Calculated properties

| compound | space group | case | functional | EA [eV] | lab value |
|---|---|---|---|---|---|
| Cs2MnV2O6Br2 | Cmm2 | (010) surface, ending in O over Cs, from the bulk band edges | r2SCAN+U | 2.93 | - |
| wurtzite-derived Zn$_{2}$PN$_{3}$ | - | (110) surface plane, outermost layer half a plane of Zn, subsurface N, from the bulk band edges | r2SCAN | 2.80 | - |
| monoclinic CuInSeS | Cc | (010) surface plane, outermost layer Se, subsurface In, from the bulk band edges | HSE06 | 4.64 | - |
| orthorhombic CuSnIrS$_{4}$ | Imma | (100) surface plane, outermost layer Sn, subsurface S, from the bulk band edges | HSE06 | 3.71 | - |
| orthorhombic MgSn$_{2}$O$_{3}$ | Pnma | (100) surface plane, outermost layer O, subsurface O and Sn, from the bulk band edges | HSE06 | 2.98 | - |
| monoclinic PdPt$_{2}$F$_{9}$ | C2 | (101) surface plane, outermost layer PtF$_{2}$, subsurface F, from the bulk band edges | r2SCAN | 7.16 | - |
| monoclinic C$_{14}$H$_{16}$Ag$_{2}$F$_{6}$N$_{6}$O$_{8}$S$_{2}$ | C2/m | (100) surface plane, outermost layer 2 H, subsurface 2 C and ON$_{2}$, from the bulk band edges | HSE06 | 2.12 | - |
| orthorhombic Ba$_{4}$YSbO$_{8}$ | Cmmm | (010) surface plane, outermost layer O, subsurface Ba$_{2}$O, from the bulk band edges | HSE06 | -0.13 | - |
| In2TiO5 | Pnma | (100) surface, ending in O over In, O, O and InTi, from the bulk band edges | HSE06 | 4.29 | - |
| chalcopyrite copper aluminum ditelluride | - | (101) surface plane, outermost layer Cu, subsurface Te, from the bulk band edges | HSE06 | 3.07 | - |
| SrZnTi2O6 | C2/c | (001) surface, ending in half a plane of O over half a plane of O, Ti, O, SrZn, O, Ti, 2 O, 2 O and Ti, from the bulk band edges | r2SCAN | 2.65 | - |
| wurtzite manganese selenide | - | (10$\bar{1}$0) surface plane, outermost layer MnSe, subsurface MnSe, from the bulk band edges | HSE06 | 3.54 | - |
| Sr2ZnMoO6 | I4/m | (112) surface, ending in 2 O over O, from the bulk band edges | HSE06 | 3.66 | - |
| triclinic PtSi$_{3}$P$_{2}$ | P1 | (014) surface plane, outermost layer Si$_{0.5}$P$_{0.5}$ (out of PtSi$_{3}$P$_{2}$), subsurface PtSi$_{3}$P$_{2}$, from the bulk band edges | HSE06 | 4.68 | - |
| triclinic LiMgInMo$_{3}$O$_{12}$ | P$\bar{1}$ | (01$\bar{1}$) surface plane, outermost layer 3 O, subsurface 2 O and LiMgInO, from the bulk band edges | HSE06 | 3.52 | - |
| anti-K2NiF4-type Ca$_{4}$As$_{2}$O | - | (103) surface plane, outermost layer half a plane of Ca, subsurface As, from the bulk band edges | r2SCAN | 0.56 | - |
| triclinic Ba$_{2}$YMoO$_{6}$ | P$\bar{1}$ | (1$\bar{1}$0) surface plane, outermost layer O, subsurface 2 Ba, from the bulk band edges | r2SCAN+U | 1.54 | - |
| orthorhombic Ti$_{3}$Sn$_{2}$O$_{10}$ | Cmm2 | (100) surface plane, outermost layer 5 O, subsurface Ti$_{6}$Sn$_{4}$O$_{10}$, from the bulk band edges | HSE06 | 5.22 | - |
| rhombohedral Tl$_{2}$Zr$_{3}$OF$_{12}$ | R$\bar{3}$m | (10$\bar{1}$4) surface plane, outermost layer half a plane of F, subsurface half a plane of F and F, from the bulk band edges | HSE06 | 2.66 | - |
| monoclinic Bi$_{2}$MgO$_{4}$ | C2/m | (001) surface plane, outermost layer O, subsurface Bi, from the bulk band edges | HSE06 | 2.72 | - |
| rhombohedral Ca$_{4}$MgSe$_{5}$ | R$\bar{3}$m | (10$\bar{1}$7) surface plane, outermost layer half a plane of Se, subsurface Ca, Se, Ca, Se and Mg, from the bulk band edges | r2SCAN+rVV10 | 2.69 | - |
| orthorhombic YFeO3 | Pnma | (100) surface, ending in 2 O over Y, from the bulk band edges | r2SCAN+U | 3.56 | - |
| BaLa2FeS5 | I4/mcm | (101) surface, ending in half a plane of S over La, from the bulk band edges | r2SCAN | 4.31 | - |
| monoclinic lithium indium diphosphate (LiInP$_{2}$O$_{7}$) | P2$_{1}$ | (001) surface plane, outermost layer half a plane of O, subsurface PO, half a plane of O and O, from the bulk band edges | r2SCAN | 5.39 | - |
| monoclinic Ag$_{3}$FeV$_{2}$O$_{8}$ | C2/c | (001) surface plane, outermost layer half a plane of Ag, subsurface O, from the bulk band edges | r2SCAN+U | 4.01 | - |
| monoclinic Cu$_{2}$CdSiSe$_{3}$S | Cm | (11$\bar{2}$) surface plane, outermost layer Cu, subsurface S, from the bulk band edges | r2SCAN | 4.25 | - |
| C7H3AgN2O6 | P21/c | (011) surface, ending in O (out of CO2) over O (out of C3O2), N, O, CH, H, CON, C, H, C3O (out of C3O2), CO (out of CO2) and CNH, from the bulk band edges | r2SCAN+rVV10 | 5.61 | - |
| trigonal MgZnSnF$_{6}$ | P312 | (10$\bar{1}$0) surface plane, outermost layer Zn, subsurface 2 F, from the bulk band edges | r2SCAN | 2.42 | - |
| triclinic C$_{20}$H$_{12}$Cd$_{3}$N$_{14}$S$_{6}$ | P$\bar{1}$ | (11$\bar{1}$) surface plane, outermost layer S, subsurface S and HS, from the bulk band edges | r2SCAN+rVV10 | 3.98 | - |
| wurtzite InP | P63mc | (21-30) surface, ending in InP over InP, from the bulk band edges | HSE06 | 4.02 | InP (F-43m): electron affinity = 4.4 eV (approximate value) |
| monoclinic LiCaMgSiN$_{3}$ | C2/m | (11$\bar{2}$) surface plane, outermost layer Li, subsurface MgSiN, from the bulk band edges | HSE06 | -0.41 | - |
| orthorhombic Y$_{3}$ScO$_{6}$ | Cmc2$_{1}$ | (110) surface plane, outermost layer O, subsurface YO, from the bulk band edges | r2SCAN | 1.13 | - |